Task: estimate the harmonic transition-state theory on RPBE//rev-vdW-DF2 result for the reaction SiCl3I* → SiCl3* + I* on Si-terminated C54-TiSi2(111) (remark: the reactant is unbound in this method, so this means little).
Answer: log10 of the rate constant of the forward reaction in s⁻¹ at 200 °C 8.0, log10 of the rate constant of the forward reaction in s⁻¹ at 300 °C 8.8 and log10 of the rate constant of the forward reaction in s⁻¹ at 400 °C 9.4

Task: estimate the harmonic transition-state theory on rev-vdW-DF2 result for the reaction cyclo[CH(O)CH2CHCHCHCH]* → cyclo[CCHCH2CH(O)CHCH]* + H* on Ru(10-15) (remark: this method missed its lab check on barriers).
Answer: log10 of the rate constant of the forward reaction in s⁻¹ at 200 °C 6.2, log10 of the rate constant of the forward reaction in s⁻¹ at 300 °C 7.5, log10 of the rate constant of the forward reaction in s⁻¹ at 400 °C 8.4 and log10 of the reverse rate constant in s⁻¹ at 300 °C, per site at unit coverages 6.8

Task: estimate the harmonic transition-state theory on optB88-vdW//rev-vdW-DF2 result for the reaction Rh(acac)(cod)* + O* → Rh(acac)* + cyclo[CH(O)CH2CH2CHCHCH2CH2CH]* on Rh(111) (acac: acetylacetonate, cod: 1,5-cyclooctadiene) (remark: the same calculation in rev-vdW-DF2 missed its lab check on barriers; the path may rise further; only an estimate, as no saddle converged).
Answer: 200 °C forward rate constant per site at unit coverages, log10(k/s⁻¹) -12.5, 300 °C forward rate constant per site at unit coverages, log10(k/s⁻¹) -7.9, 400 °C forward rate constant per site at unit coverages, log10(k/s⁻¹) -4.7 and log10 of the reverse rate constant in s⁻¹ at 300 °C, per site at unit coverages 2.7

Task: estimate the harmonic transition-state theory on r²SCAN+rVV10//rev-vdW-DF2 result for the reaction MoO2Br* → MoO2* + Br* on Si-terminated hexagonal MoSi2(10-11) (remark: the same calculation in rev-vdW-DF2 missed its lab check on barriers).
Answer: log10 of the rate constant of the forward reaction in s⁻¹ at 200 °C 5.5, log10 of the rate constant of the forward reaction in s⁻¹ at 300 °C 6.7 and log10 of the rate constant of the forward reaction in s⁻¹ at 400 °C 7.5

Task: estimate the harmonic transition-state theory on r²SCAN+rVV10//rev-vdW-DF2 result for the reaction CH3C(O)O* → CH3CO* + O* on Ir(211) (remark: the same calculation in rev-vdW-DF2 missed its lab check on barriers).
Answer: log10 of the rate constant of the forward reaction in s⁻¹ at 200 °C -1.7, log10 of the rate constant of the forward reaction in s⁻¹ at 300 °C 0.7, log10 of the rate constant of the forward reaction in s⁻¹ at 400 °C 2.3 and log10 of the reverse rate constant in s⁻¹ at 300 °C, per site at unit coverages -0.3

Q: What does harmonic transition-state theory on r²SCAN+rVV10//rev-vdW-DF2 give for the reaction Al(C2H5)2Cl* → Al(C2H5)2* + Cl* on Al/Sc-terminated Al3Sc(111) (remark: the same calculation in rev-vdW-DF2 missed its lab check on barriers; no saddle was found on the path)?
A: The log10 of the rate constant of the forward reaction in s⁻¹ at 200 °C is 12.0, the log10 of the rate constant of the forward reaction in s⁻¹ at 300 °C is 12.2, the log10 of the rate constant of the forward reaction in s⁻¹ at 400 °C is 12.4, the log10 of the reverse rate constant in s⁻¹ at 300 °C, per site at unit coverages is 11.3 and the log10 of the reactive sticking coefficient at 300 °C is 0.0.

Task: estimate the harmonic transition-state theory on RPBE//rev-vdW-DF2 result for the reaction MoH2Cp2* + H* → MoHCp2* + H2* on Mo(110) (remark: only an estimate, as no saddle converged).
Answer: 200 °C forward rate constant per site at unit coverages, log10(k/s⁻¹) 1.1, 300 °C forward rate constant per site at unit coverages, log10(k/s⁻¹) 3.6, 400 °C forward rate constant per site at unit coverages, log10(k/s⁻¹) 5.4 and log10 of the reverse rate constant in s⁻¹ at 300 °C, per site at unit coverages -4.5

Q: What does harmonic transition-state theory on RPBE//rev-vdW-DF2 give for the reaction Ti(CH3CH(CH3)O)3(NH3)* → Ti(CH3CH(CH3)OH)(CH3CH(CH3)O)2(NH2)* on N/Ti-terminated TiN(100)?
A: The log10 of the rate constant of the forward reaction in s⁻¹ at 200 °C is 4.7, the log10 of the rate constant of the forward reaction in s⁻¹ at 300 °C is 6.1, the log10 of the rate constant of the forward reaction in s⁻¹ at 400 °C is 7.1 and the log10 of the reverse rate constant in s⁻¹ at 300 °C is 9.6.

Q: What does harmonic transition-state theory on optB88-vdW//rev-vdW-DF2 give for the dissociation of adsorbed HI into H and I adatoms on Si-terminated IrSi(011) (lattice constants b < a < c) (remark: the same calculation in rev-vdW-DF2 missed its lab check on barriers; the saddle is mainly another motion than the bond's breaking)?
A: The log10 of the rate constant of the forward reaction in s⁻¹ at 200 °C is 12.0, the log10 of the rate constant of the forward reaction in s⁻¹ at 300 °C is 12.2, the log10 of the rate constant of the forward reaction in s⁻¹ at 400 °C is 12.3, the log10 of the reverse rate constant in s⁻¹ at 300 °C, per site at unit coverages is 1.4 and the log10 of the reactive sticking coefficient at 300 °C is 0.0.

Task: estimate the harmonic transition-state theory on RPBE//rev-vdW-DF2 result for loss of one H atom from adsorbed CH$_{3}$CCH to the surface, forming CH$_{3}$CC* and H*, on Si-terminated NbSi$_{2}$(10-12).
Answer: log10 of the rate constant of the forward reaction in s⁻¹ at 200 °C -0.3, log10 of the rate constant of the forward reaction in s⁻¹ at 300 °C 2.0, log10 of the rate constant of the forward reaction in s⁻¹ at 400 °C 3.6, log10 of the reverse rate constant in s⁻¹ at 300 °C, per site at unit coverages 1.8 and log10 of the reactive sticking coefficient at 300 °C -0.9

Task: estimate the harmonic transition-state theory on RPBE//rev-vdW-DF2 result for scission of surface-bound SiF$_{2}$CH$_{3}$ into surface-bound CH$_{3}$ and SiF$_{2}$ on W(110).
Answer: log10 of the rate constant of the forward reaction in s⁻¹ at 200 °C 4.2, log10 of the rate constant of the forward reaction in s⁻¹ at 300 °C 5.6, log10 of the rate constant of the forward reaction in s⁻¹ at 400 °C 6.6 and log10 of the reverse rate constant in s⁻¹ at 300 °C, per site at unit coverages 4.8

Q: What does harmonic transition-state theory on RPBE//rev-vdW-DF2 give for loss of one H atom from adsorbed Ti(C$_{2}$H$_{5}$)I$_{3}$ to the surface, forming Ti(C$_{2}$H$_{4}$)I$_{3}$* and H*, on Al-terminated Al$_{3}$Ti(110) (remark: further bonds break past the saddle)?
A: The log10 of the rate constant of the forward reaction in s⁻¹ at 200 °C is 5.6, the log10 of the rate constant of the forward reaction in s⁻¹ at 300 °C is 7.0, the log10 of the rate constant of the forward reaction in s⁻¹ at 400 °C is 7.9 and the log10 of the reverse rate constant in s⁻¹ at 300 °C, per site at unit coverages is 10.8.